| Crystal | Space group | Case | Functional | Remark | Result |
|---|---|---|---|---|---|
| Pd3Pb2Te2 | Pmmn | Mo substituting for Pd (9-fold site), 1 in 12 | HISS | - | D(E) averaged from about 0.4 eV below to about 0.4 eV above E<sub>F</sub> 0.263 states/eV per atom |
| V<sub>2</sub>MoMn | Fm-3m, no. 225 | Ti<sub>V</sub> center, doped with 25% titanium | HSE12s | - | D(E) averaged from about 0.4 eV below to about 0.4 eV above E<sub>F</sub> 0.763 states/eV per atom |
| ZrPtGa | P-62c | Sc substituting for Zr, 1 in 12 | DFT-HSE06 | - | D(E) averaged from about 0.4 eV below to about 0.4 eV above E<sub>F</sub> 0.273 states/eV per atom |
| MgLa<sub>2</sub>Ge<sub>2</sub> | P4/mbm, no. 127 | - | SCAN+rVV10 | - | D(E) averaged from about 0.4 eV below to about 0.4 eV above E<sub>F</sub> 0.338 states/eV per atom |
| TiMo<sub>3</sub>N<sub>4</sub> | P6<sub>3</sub>/mmc, no. 194 | - | r2SCAN+D3(BJ)-ATM | - | D(E) averaged from about 0.4 eV below to about 0.4 eV above E<sub>F</sub> 0.440 states/eV per atom |
| Hf<sub>4</sub>NbCN<sub>4</sub> | R3m, no. 160 | - | DFT (LDA) | - | D(E) averaged from about 0.4 eV below to about 0.4 eV above E<sub>F</sub> 0.319 states/eV per atom |
| Sr<sub>3</sub>In<sub>8</sub>Sn<sub>3</sub> | C2/m, no. 12 | neutral V<sub>Sn</sub> center (10-fold site), supercell of 28 atoms | DFT-HSE06 | - | D(E) averaged from about 0.4 eV below to about 0.4 eV above E<sub>F</sub> 0.347 states/eV per atom |
| Ta3V2Pd | Cmmm | - | DFT-PBEsol | - | D(E) averaged from about 0.4 eV below to about 0.4 eV above E<sub>F</sub> 0.997 states/eV per atom; excess enthalpy over a mechanical mixture of Cmmm V<sub>5</sub>Pd and Cmmm Ta<sub>5</sub>Pd 9.256 meV atom⁻¹ |
| Ca<sub>2</sub>Au<sub>3</sub>Bi | P6/mmm, no. 191 | Mg<sub>Ca</sub> center (next to 8 Au, 4 Bi and 2 Ca), doped with 12.5% magnesium | mBEEF | doubtful | D(E) averaged from about 0.4 eV below to about 0.4 eV above E<sub>F</sub> 0.337 states/eV per atom |
| La<sub>2</sub>Co<sub>3</sub>CuAs<sub>4</sub> | P-4m2, no. 115 | - | DFT-PBEsol | - | D(E) averaged from about 0.4 eV below to about 0.4 eV above E<sub>F</sub> 0.616 states/eV per atom; spin polarisation near the Fermi level -17.83 %; Hill-averaged shear modulus G<sub>H</sub> 66.72 GPa; Young's modulus (Voigt–Reuss–Hill average) 171.4 GPa; C<sub>11</sub> 220.5 GPa; C<sub>12</sub> 80.06 GPa |
| Hf<sub>2</sub>Zr<sub>2</sub>NbN<sub>5</sub> | C2, no. 5 | Na<sub>Zr</sub> center (site 1 of 2), site fraction 1/6 | rev-vdW-DF2 | - | D(E) averaged from about 0.4 eV below to about 0.4 eV above E<sub>F</sub> 0.279 states/eV per atom |
| SrRhGe<sub>2</sub>Si | I4mm, no. 107 | neutral V<sub>Rh</sub> center, supercell of 45 atoms | DFT-PBEsol | - | D(E) averaged from about 0.4 eV below to about 0.4 eV above E<sub>F</sub> 0.358 states/eV per atom |